First-principles data

AlSb in F-43m, Mo on Al's site, charge +1, 2 unpaired electrons / PBEsol / distance from Mo to Sb (the 4 nearest Sb) 2.64 Å / stretching force constant between Mo and Sb (the 4 nearest Sb) 7.6 eV/Å²